Computed values

We ran SCAN on LaAgTi$_{2}$O$_{6}$ [#123] (remark: doubtful: it includes the strain energy of another functional's geometry) and found that its formation energy per atom is -3.09 eV/atom.

When Zn$_{3}$SSe$_{2}$ [#164] is calculated with MACE-MPA-0 (machine-learned potential), the formation energy per atom is -0.45 eV/atom.